Computed values

We ran r2SCAN on a (101̄0)-oriented GaCu₃Au₃ surface [P6₃/m] (12.5 Å film) and found that its average distance from each atom to its closest neighbor is 2.535 Å, its height difference between the highest and lowest nuclei in the film is 11.53 Å and its shortest interatomic contact is 2.438 Å. When a (101̄1)-oriented CrV₄ surface [R3̄m] (13.8 Å film) is calculated with r2SCAN, the average distance from each atom to its closest neighbor is 2.430 Å, the height difference between the highest and lowest nuclei in the film is 12.66 Å and the shortest interatomic contact is 2.253 Å. When a (110)-oriented Al₄Pt₂RhRu surface [P4mm] (4.3 Å film) is calculated with r2SCAN, the average distance from each atom to its closest neighbor is 2.541 Å, the height difference between the highest and lowest nuclei in the film is 2.211 Å and the shortest interatomic contact is 2.499 Å. When a (100)-oriented Al₂MoTi surface [Imm2] (12.2 Å film) is calculated with r2SCAN, the average distance from each atom to its closest neighbor is 2.655 Å, the height difference between the highest and lowest nuclei in the film is 10.62 Å and the shortest interatomic contact is 2.449 Å. When the (110) surface of MgCdTe2 [Pmc21] (4.0 Å film) is calculated with HSE06, the average distance from each atom to its closest neighbor is 2.737 Å, the height difference between the highest and lowest nuclei in the film is 2.086 Å and the shortest interatomic contact is 2.722 Å. We ran HSE06 on the (110) surface of NaBaHgBi [F-43m] (5.7 Å film) and found that its average distance from each atom to its closest neighbor is 3.359 Å, its height difference between the highest and lowest nuclei in the film is 3.373 Å and its shortest interatomic contact is 3.242 Å. We ran r2SCAN on a (101̄0)-oriented AlAu₂Zr surface [P6₃/mmc] (7.6 Å film) and found that its average distance from each atom to its closest neighbor is 2.679 Å, its height difference between the highest and lowest nuclei in the film is 6.198 Å and its shortest interatomic contact is 2.598 Å. When a (100)-oriented SnCd₂GeAs₄ surface [I4̄2m] (8.8 Å film) is calculated with r2SCAN, the average distance from each atom to its closest neighbor is 2.549 Å, the height difference between the highest and lowest nuclei in the film is 8.942 Å and the shortest interatomic contact is 2.482 Å. When a (112̄0)-oriented ZnHg₂CdS₄ surface [P3m1] (8.1 Å film) is calculated with HSE06, the average distance from each atom to its closest neighbor is 2.412 Å, the height difference between the highest and lowest nuclei in the film is 6.666 Å and the shortest interatomic contact is 2.276 Å. When a (100)-oriented Ba₅SSe₄ surface [Immm] (6.9 Å film) is calculated with HSE06, the average distance from each atom to its closest neighbor is 3.204 Å, the height difference between the highest and lowest nuclei in the film is 4.593 Å and the shortest interatomic contact is 3.116 Å. When the (11-20) surface of Al5As2Sb3 [R3m] (4.2 Å film) is calculated with HSE06, the average distance from each atom to its closest neighbor is 2.504 Å, the height difference between the highest and lowest nuclei in the film is 2.890 Å and the shortest interatomic contact is 2.390 Å. We ran PBEsol on a (111) surface slab of Cu₂P (about 12 Å thick, with Ir for the outermost Cu) and found that its average distance from each atom to its closest neighbor is 2.311 Å, its thickness d from the bottommost to the topmost atom is 10.65 Å and its substituent–host NN distance in the slab is 2.272 Å.